DFT results

Ca2TiSnO6 in P4/mmm was studied in PBEsol+U, where its volume equals 12.2 Å³ per atom.